{"formula": "ordered BaIrAl3.5In0.5", "sg": "P2/m", "xc": "DFT (PBEsol)", "bulk modulus [GPa]": 60}
{"formula": "SbScSe2Te", "sg": "Cm", "xc": "PET-OMat-S+D3(BJ) (machine-learned potential)", "bulk modulus [GPa]": 37}
{"formula": "Y4SeS7", "sg": "P1", "xc": "SevenNet-0+D3(BJ) (machine-learned potential)", "bulk modulus [GPa]": 69}
{"formula": "Br3ClCs2I2Ta", "sg": "Fmm2", "xc": "r2SCAN meta-GGA", "bulk modulus [GPa]": 11}